Computed values

Task: estimate the DD-RSH-CAM result for the Fe_Ti defect in PZT 50/50 in #160 (remark: this method missed its lab check).
Answer: upper limit of the stable charge-state range 1 e

Task: estimate the DD-RSH-CAM result for the Br_O defect in B-niobium pentoxide in #15 (Wyckoff position 4e, coordinated by 2 Nb at 1.93 Å on average) (remark: a further charge may be stable; this method missed its lab check).
Answer: upper limit of the stable charge-state range 7 e and lower limit of the stable charge states 0.00 e

Q: What does HSE06 give for the Mo_Ta defect in Aurivillius-phase strontium bismuth tantalate in #36?
A: The upper limit of the stable charge-state range is 1 e and the lower limit of the stable charge states is -1 e.

Task: estimate the HSE06 result for Cd on Ge's site in rutile GeO2 in P42/mnm (remark: a further charge may be stable).
Answer: upper limit of the stable charge-state range 0.00 e and lower limit of the stable charge states -2 e

Task: estimate the HSE06 result for the Bi_In defect in AlInP2 in #115 (remark: a further charge may be stable).
Answer: upper limit of the stable charge-state range 2 e and lower limit of the stable charge states 0.00 e

Q: What does HSE06 give for the Er_Hf defect in HZO in #4 (ordered alloy) (remark: not checked against measurements)?
A: The upper limit of the stable charge-state range is 1 e and the lower limit of the stable charge states is -1 e.

Task: estimate the DD-RSH-CAM result for the Li_Si defect in silicon carbodiimide nitride in #41 (remark: a further charge may be stable).
Answer: upper limit of the stable charge-state range 3 e and lower limit of the stable charge states -3 e

Q: What does r2SCAN with HSE06 band edges give for interstitial Pd in zinc-blende CdS in F-43m (remark: a lower state may be missing; a further charge may be stable; a charge may not be stable)?
A: The upper limit of the stable charge-state range is 2 e.

Task: estimate the HSE06 result for the Se_Sb defect in Al2AsSb in #115 (ordered alloy) (remark: this method missed its lab check).
Answer: upper limit of the stable charge-state range 1 e and lower limit of the stable charge states 0.00 e

Task: estimate the r2SCAN+rVV10 with HSE06 band edges result for Br on S's site in Ge4Se3S in P-1 (an ordered alloy) (remark: a further charge may be stable; this method missed its lab check).
Answer: upper limit of the stable charge-state range 1 e and lower limit of the stable charge states 0.00 e

Q: What does r2SCAN+rVV10 with HSE06 band edges give for the Co_i defect in indium arsenide (remark: a lower state may be missing; a charge may not be stable; a further charge may be stable; this method missed its lab check)?
A: The upper limit of the stable charge-state range is 2 e.

Q: What does DD-RSH-CAM give for Ga on Mg's site in Mg3CdTe4 in P-43m (an ordered alloy) (remark: this method missed its lab check)?
A: The upper limit of the stable charge-state range is 1 e and the lower limit of the stable charge states is -1 e.

Q: What does r2SCAN with HSE06 band edges give for the Sn_Zn defect in MgSe4Zn3 in #215 (ordered alloy)?
A: The upper limit of the stable charge-state range is 2 e and the lower limit of the stable charge states is 0.00 e.

Task: estimate the HSE06 result for the W_i defect in Al4AsSb3 in #215 (ordered alloy) (remark: a lower state may be missing; this method missed its lab check).
Answer: upper limit of the stable charge-state range 2 e and lower limit of the stable charge states 0.00 e

Q: What does r2SCAN+rVV10 with HSE06 band edges give for Ta on Pb's site in rock-salt PbSe in Fm-3m (remark: a further charge may be stable; this method missed its lab check)?
A: The upper limit of the stable charge-state range is 3 e and the lower limit of the stable charge states is 0.00 e.

Task: estimate the HSE06 result for the Co_i defect in cubic scandium oxide in #206 (remark: a lower state may be missing; a further charge may be stable; this method missed its lab check).
Answer: upper limit of the stable charge-state range 3 e